First-principles data

When AuSCN [#160] is calculated with HSE06 hybrid DFT, the calculated electronic band gap is 2.2 eV.
We ran HSE06 hybrid DFT on Mg4TeSe2S [#160] and found that its calculated electronic band gap is 1.1 eV.
When HfCdO3 [#148] is calculated with HSE06 hybrid DFT, the calculated electronic band gap is 4.6 eV.
When LiCaGaF6 [P-31c] is calculated with HSE06 hybrid DFT, the calculated electronic band gap is 9.2 eV.